Computed values

formula & symmetry & system & theory & remark & result & lab value \\
\hline
WMo$_2$TaN$_4$ & P$\bar{6}$m2 & point defect W$_{Mo}^{0}$, relative to the pure elements, supercell of 32 atoms & PET-OMat-S (machine-learned potential) & - & formation energy 0.52 eV & - \\
WMoTe$_4$ & Cm & - & r2SCAN+rVV10 & - & reciprocal of the direction-averaged inverse hole effective mass 1.339 m_e & - \\
MgY2 & R32 & Sc substituting for Y (next to 4 Mg and 8 Y), 1 in 16 & PBEsol & - & density of electronic states g(E) within roughly 0.4 eV on either side of the Fermi level 1.303 states/eV per atom & - \\
ScSbO$_4$ & I$\bar{4}$ & point defect Lu$_{Sc}$, sublattice concentration 1/8 & r2SCAN & - & lattice constant a 6.089 angstrom; c lattice constant 8.739 angstrom; average bond length at the dopant site (4 nearest neighbors) 2.062 angstrom; relative change in volume per atom 1.376 % & - \\
cubic NbC & - & (110)-oriented surface, slab thickness = 11.0 Å & WC & - & work function 3.94 eV & NbC (Fm-3m): work function 4.02 eV (298 K) \\
Sn$_2$GeSi$_{11}$C$_2$ & Cm & - & PBEsol & - & cell volume per atom 18.7 A^3/atom & - \\
3R-WS2 & R3m & sheet, 1 layer & optB88-vdW & - & electron affinity χ 4.10 eV & - \\
beta-Co & - & (111)-oriented surface, slab thickness = 6.0 Å & PBEsol & - & theoretical VBM–CBM gap 0.00 eV & bulk Co (A1, Fm-3m): band gap 0 eV (metallic, no gap) \\
HfZrNiP & P2$_1$/m & (010)-oriented surface, slab thickness = 5.4 Å & PBEsol & doubtful: it includes the strain energy of another functional's geometry & E$_{surf}$ 2.31 J/m^2 & - \\
SrGaGeH & P3m1 & point defect Na$_{Sr}$, sublattice concentration 1/9 & PBEsol & - & energy of substitution 2.14 eV & - \\
MgZn$_2$Si$_3$N$_6$ & Cm & - & PBE+D3(BJ) & - & formation energy -0.68 eV atom⁻¹ & - \\
YGaAl$_2$O$_6$ & R3 & - & PBEsol & - & electron band mass 0.38 m_e & - \\
Ge4SSeTe2 & Pmm2 & - & rev-vdW-DF2 & doubtful: the gap is so narrow that the bands may be inverted & electron band mass 0.15 m_e & - \\
Be$_3$CdS$_2$Te$_2$ & R3m & point defect Cd$_{Te}^{0}$ (site 1 of 2), 32 atoms/cell & PBE & - & theoretical widest gap in the density of states around E$_F$ 0.768 eV; theoretical ε(lowest unoccupied) − ε(highest occupied) 0.173 eV & - \\
AlGa$_3$P$_4$ & P$\bar{4}$3m & - & PBEsol+D3(BJ) & - & formation energy -0.39 eV atom⁻¹ & - \\
Al$_2$PAs & P$\bar{3}$m1 & point defect Be$_{Al}$ (site 2 of 5), sublattice concentration 1/24 & SevenNet-0 (machine-learned potential) & - & energy of substitution 0.94 eV & - \\